α-cristobalite SiO2(101) with 4.9 single silanols per nm², band of the Si-O stretch of OH bonded to Si (mixed with the bend of OH bonded to Si; motion of the slab's own bonds; 9 modes per cell) at the reacting site before the step O-SiMe3* + AlCl3 → O-AlCl2* + SiMe3Cl (earlier: SiMe3(NMe2) binds at O-H and loses NMe2 as HNMe2), 1.6 nm² cell by rev-vdW-DF2 -> bond length averaged over the stretching bonds 1.645 angstrom